When Sc₂Hf₂O₅Se₂ (space group I4/mmm) (under an applied pressure of 4 GPa) is calculated with r²SCAN+rVV10, the directionally averaged hole effective mass (harmonic mean) is 0.516 m0.

We ran PBEsol on InScO₃ (space group R3c) and found that its theoretical density is 5.657 g/cc, its mean NN distance is 2.074 Å, its a is 5.410 Å, its c lattice constant is 14.44 Å and its mean In-site bond distance (CN = 6) is 2.200 Å.

We ran PBEsol on CdZn₃O₄ (space group Cm) and found that its a is 10.72 Å, its lattice parameter b is 6.643 Å, its c lattice constant is 7.856 Å, its theoretical density is 6.017 g/cc, its mean NN distance is 1.998 Å and its β (conventional cell) is 132.7 degrees.

We ran r2SCAN on cubic perovskite rubidium lead trichloride and found that its a is 5.648 Å, its theoretical density is 3.678 g/cc, its mean NN distance is 3.058 Å, its shortest Cl–neighbor distance in the first coordination shell is 2.824 Å and its longest Cl–X distance (X = first-shell neighbor) is 2.824 Å.

When In₂AsSb (space group R3m) (+2% [11̄00] uniaxial strain, lateral dimensions fixed) is calculated with PBE, the strain energy Es is 2.742 meV per atom and the uniaxial normal stress (compression negative) is 1.346 GPa.

When corundum vanadium sesquioxide ((0001)-plane biaxial strain: +1.5%) is calculated with PBEsol+U (remark: doubtful), the DOS near EF (about ±0.2 eV) is 0.182 states/eV per atom and the DOS spin polarization near EF is 100 %.

When MgSr₂TeO₆ (space group P4/mmm) (P4/mmm configuration, 33% heteroatomic pairs) is calculated with vdW-DF-cx (remark: doubtful: it includes the strain energy of another functional's geometry), the configurational energy (Fm3̄m ordering taken as zero) is 235.7 meV per atom.

We ran r2SCAN on lithium tantalate (LiTaO₃) (space group Pnma) (remark: doubtful) and found that its directionally averaged hole effective mass (harmonic mean) is 2.749 m0.

When In₆N₂As₃Sb (space group P3m1) (uniaxially strained by -1% along [112̄0]) is calculated with AM05, the calculated band gap Eg is 0.00 eV.

We ran GFN1-xTB (tight binding) on In₂Ga₃As₅ (space group R3m) ((0001)-plane biaxial strain: -2%) and found that its strain energy Es is 6.459 meV per atom and its average in-plane stress (tensile positive) is -2.152 GPa.

When SnCdO₂ (space group P4mm) is calculated with HSE06@PBE, the calculated minimum vertical band gap is 1.475 eV.

Experimentally, AlPO4 (phase not stated) has an optical gap of 8.1 eV. When berlinite (aluminum phosphate) (space group P3₁21) is calculated with PBE, the calculated band gap Eg is 5.60 eV.

When an isolated sheet of WNbS₂Te₂ is calculated with PBEsol, the mean NN distance is 2.515 Å, the separation of the outermost nuclei along the surface normal is 3.379 Å, the a is 3.410 Å, the lattice parameter b is 5.918 Å and the mean Nb-site bond distance (CN = 6) is 2.608 Å.

When AuCu₃Sn₄ (space group P2/m) ((001)-plane biaxial strain: +0.5%) is calculated with PBEsol, the a is 5.144 Å, the lattice parameter b is 4.209 Å, the c lattice constant is 7.183 Å, the theoretical density is 9.210 g/cc, the mean NN distance is 2.619 Å and the shortest Au–neighbor distance in the first coordination shell is 2.572 Å.

When SrAg2 (space group Imma) is calculated with PBE, the DOS near EF (about ±0.2 eV) is 0.366 states/eV per atom.

We ran PBEsol on BaMg2As2 (space group P-3m1) (on the lattice of BaMg2P2) and found that its calculated minimum vertical band gap is 1.586 eV.